DFT results

LaScO3 (space group P3m1), at 3 GPa by DFT (PBEsol) (remark: doubtful) → hole mass (harmonic mean over directions) 2.086 m_e
ReCu2Cl6 (space group R-3) by DFT (PBEsol) (remark: not the ground state) → calculated band gap 0.30 eV
Mn2FePt9 (space group P4/mmm) by WC → net magnetic moment 1.09 μB/atom
ordered Sc0.5In0.5N (space group R-3m), -0.8% isotropic strain within the (0001) plane by DFT (PBEsol) → volume 11.7 Å³/atom